Computed values

monoclinic MoN₃Y (110) (C2/c) by r²SCAN+rVV10 (remark: about 0.5 eV more on a face of like energy) → semilocal electron affinity 3.53 eV, semilocal ionisation energy 5.87 eV
orthorhombic F₄MgPb (010) (Cmc2₁) by r²SCAN+rVV10 → semilocal electron affinity 2.73 eV, semilocal ionisation energy 8.16 eV
orthorhombic ordered Ga₀.₂Al₀.₈Sb (010) (Imm2) by r²SCAN+rVV10 → semilocal electron affinity 3.68 eV, semilocal ionisation energy 4.93 eV
monoclinic Ga₄S₇Sn (010) (Pc) by r²SCAN+rVV10 → semilocal electron affinity 3.35 eV, semilocal ionisation energy 6.10 eV
ZnPo (F-43m), (110) surface by r²SCAN+rVV10 → semilocal electron affinity 4.68 eV, semilocal ionisation energy 4.85 eV
tetragonal AgCuGaInTe₄ (110) (I-4) by r²SCAN+rVV10 → semilocal electron affinity 4.19 eV, semilocal ionisation energy 4.92 eV
triclinic In₂S₃Si (010) (P-1) by r²SCAN+rVV10 → semilocal electron affinity 3.32 eV, semilocal ionisation energy 4.91 eV
Te2SO7 (Pmn21), (010) surface by r²SCAN+rVV10 → semilocal electron affinity 4.36 eV, semilocal ionisation energy 8.50 eV
O₄SiZn₂-II (110) by r²SCAN+rVV10 (remark: about 1.3 eV less on a face of like energy) → semilocal electron affinity 4.72 eV, semilocal ionisation energy 8.11 eV
monoclinic O₉ScTa₃ (10-1) (C2/c) by r²SCAN+rVV10 → semilocal electron affinity 3.55 eV, semilocal ionisation energy 7.86 eV
monoclinic Mg₅O₆Zn (10-1) (C2/m) by r2SCAN meta-GGA → semilocal electron affinity 0.65 eV, semilocal ionisation energy 5.15 eV
CsBr2F (P4/mmm), (110) surface by r²SCAN+rVV10 → semilocal electron affinity 3.71 eV, semilocal ionisation energy 5.97 eV
orthorhombic HgC₃N₂H₆Cl₂ (113) (Fddd) by r²SCAN+rVV10 (remark: about 0.5 eV less on a face of like energy) → semilocal electron affinity 3.94 eV, semilocal ionisation energy 6.73 eV
hexagonal Al₂BaO₄ (0001) (P6₃22) by r²SCAN+rVV10 (remark: from the mean of two faces 1.0 eV apart; about 0.4 eV more on a face of like energy) → semilocal electron affinity 1.46 eV, semilocal ionisation energy 5.89 eV
triclinic BiO₄Ta (001) by r²SCAN+rVV10 (remark: about 0.5 eV more on a face of like energy) → semilocal electron affinity 3.00 eV, semilocal ionisation energy 6.29 eV
Pt4Te3I4 (P-1), (011) surface by r²SCAN+rVV10 → semilocal electron affinity 4.70 eV, semilocal ionisation energy 5.38 eV
Sr6YSc(BO3)6 (R-3), (3-2-12) surface by r2SCAN meta-GGA → semilocal electron affinity 1.14 eV, semilocal ionisation energy 6.39 eV
orthorhombic MoN₄Zn₃ (010) (Pmn2₁) by r²SCAN+rVV10 → semilocal electron affinity 3.27 eV, semilocal ionisation energy 5.73 eV
chalcopyrite LiGaTe2 (I-42d), (110) surface by r²SCAN+rVV10 (remark: about 0.3 eV less on a face of like energy) → semilocal electron affinity 3.63 eV, semilocal ionisation energy 5.66 eV
Cu3VO4 (I-42m), (100) surface by r²SCAN+rVV10 (remark: a learned potential puts a cut that couldn't be used 0.29 J/m² lower; the crystal distorts in a learned potential) → semilocal electron affinity 5.54 eV, semilocal ionisation energy 5.94 eV
monoclinic LuO₄W (11-1) (P2/c) by r²SCAN+rVV10 → semilocal electron affinity 3.79 eV, semilocal ionisation energy 4.25 eV
trigonal ordered Cd₀.₂Zn₀.₈S (11-20) (P3m1) by r²SCAN+rVV10 → semilocal electron affinity 4.00 eV, semilocal ionisation energy 5.94 eV
YMoO3 (Pnma), (121) surface by r²SCAN+U+rVV10 (remark: about 0.6 eV less on a face of like energy) → semilocal electron affinity 1.84 eV, semilocal ionisation energy 4.94 eV
monoclinic Bi₃LaO₁₂Ti₃ (311) (Pc) by r²SCAN+rVV10 (remark: from the mean of two faces 0.5 eV apart; a learned potential puts a cut that couldn't be used 0.12 J/m² lower) → semilocal electron affinity 4.00 eV, semilocal ionisation energy 6.83 eV